Q: What does optB88-vdW//rev-vdW-DF2 give for SiBrI3 adsorbed on Si-terminated TaSi2(10-12) (remark: the same calculation in rev-vdW-DF2 missed its lab check on binding energies; some starts fell apart, so it may be short-lived)?
A: The harmonic Gibbs free energy of adsorption at 10 Pa and 200 °C is 0.54 eV, the harmonic Gibbs free energy of adsorption at 10 Pa and 300 °C is 0.81 eV and the harmonic Gibbs free energy of adsorption at 10 Pa and 400 °C is 1.07 eV.

Task: estimate the ωB97M-V/SMD//B3LYP-D4 result for the intermediate in the aqueous cleavage of the Si-Si bond of SiH-Si at a corner of a ten-atom cage cut from silicon and capped with H, as on a (111) face (a cluster model of silicon) by OH⁻ (3 further explicit waters, etchant at 1 mol/L, direct path with no adduct; at this point: with the bond broken and a new group on the center).
Answer: Wiberg bond index of the Si–Si bond to the leaving group 0.36, charge of the central Si in Knizia's intrinsic atomic orbital scheme 0.58 e, IAO-derived partial atomic charge on the Si being displaced -0.17 e and Wiberg bond index of the newly formed Si–O bond 0.56

Task: estimate the r2SCAN+rVV10 result for the band of the antisymmetric Si-C stretch of CH3 bonded to Si (mixed with the rock of CH3 bonded to Si; 2 modes per cell) at the reacting site after the step O-H* + SiMe3(NMe2) → O-SiMe3* + HNMe2 on amorphous Al2O3 with 7.2 OH per nm² (1.1 nm² cell) (remark: such values missed their lab check in r2SCAN+rVV10; one small patch, and a learned potential made the glass; the product may have lower forms).
Answer: harmonic vibrational frequency (intensity-weighted average) 681 cm-1 and harmonic frequency of the deuterated isotopologue (D replacing H) 554 cm-1

Task: estimate the BEEF-vdW on rescaled rev-vdW-DF2 geometries result for Pt_Si in CsCl-type RuSi(110) (Ru/Si termination, site depth 4.2 Å) (remark: the same calculation in rev-vdW-DF2 missed its lab check on pure metals).
Answer: substitution energy E_sub (Pt on the Si site, elemental solid reference states) 2.56 eV

Q: What does r2SCAN give for Mo interstitial in a-La2O3 (charge +1, mean over cells' lowest sites) (remark: this method missed its lab check; a learned potential made the glass; charge or spin leaves the guest in some cells)?
A: The shortest Mo–X distance (X = any atom) is 2.09 angstrom.

Task: estimate the r2SCAN on HSE06 geometries result for the (F_i–H_i) defect complex in α-quartz SiO2 (charge -1, spin 1/2, about C1 symmetry, nucleus: O with 2 Si at 1.60 to 1.70 Å, 2.29 Å from the atom with the most spin) (remark: this charge is never the stable one).
Answer: ¹⁷O quadrupole coupling constant -4.73 MHz and local spin population from Voronoi analysis 0.052 electrons

Q: What does r2SCAN+rVV10 give for the reaction 1/2 O2(g) → O(surface) on clean Rh(100) surface after uptake of 10.5 O atoms/nm² (1.15 nm² cell) (remark: this method missed its lab check; a rebuilt layer, which a real surface needn't reach; its electronic state is in doubt)?
A: The mean energy of reaction for building up this coverage from zero is -1.95 eV and the mean ΔE_rxn from 7.0 nm⁻² up to this coverage is -1.53 eV.

Q: What does ωB97M-V/SMD//B3LYP-D4 give for the aqueous oxidation of the Si-Si bond of Si(OSiH3)(SiH3)2-SiH3 (a cluster model of silicon under its native oxide) by H2O2 (3 further explicit waters, etchant at 1 mol/L, multistep oxidation) (remark: this method missed its lab check)?
A: The Gibbs energy of activation at 25 °C taken as the largest increase from the reactants or any preceding minimum is 109.9 kJ/mol, the base-10 logarithm of the per-bond Eyring rate in s⁻¹ at 25 °C and an etchant concentration of 1 mol L⁻¹ is -6.5 and the log k2 (Eyring, per bond, k2 in M⁻¹ s⁻¹, 25 °C, infinite dilution) is -6.5.

Task: estimate the DD-RSH-CAM result for the Si_Hf defect in ferroelectric orthorhombic HfO2 (remark: a charge may not be stable).
Answer: (0/−) acceptor level above the valence band 5.58 eV, (0/−) acceptor level below the conduction band 1.52 eV, (−/2−) double acceptor level above the valence band 5.77 eV and (−/2−) double acceptor level below the conduction band 1.33 eV

Q: What does rev-vdW-DF2 on r2SCAN+rVV10 geometries give for single Sc atom on freestanding monolayer h-BN with one N vacancy (remark: the same calculation in r2SCAN+rVV10 missed its lab check; a lower state that displaces an atom of the sheet isn't counted)?
A: The E_sheet + E_free atom − E_sheet+atom at the most stable site is 2.35 eV and the energy relative to an adatom on the pristine sheet at its deepest site is -1.82 eV.

Task: estimate the r2SCAN ΔSCF result for the nearest metal to an H on metal at an O vacancy holding two H (charge +2) in a-InGaZnO4 (low density, 4.75 g/cc) (remark: not checked against measurements; a learned potential made the glass).
Answer: site-to-site variation (1σ) in the Ga 2p core-level shift across the 6 sites where the atom in question is Ga 0.44 eV

Q: What does r2SCAN+rVV10 give for the reaction HBr(g) → HBr(surface, split or whole) on initially bare rutile TiO2(110), after adsorbing 3.5 HBr per nm² (1.15 nm² cell) (remark: not checked against measurements; sensitive to the slab's thickness)?
A: The mean energy of reaction for building up this coverage from zero is -1.36 eV and the mean ΔE_rxn from 2.6 nm⁻² up to this coverage is -1.14 eV.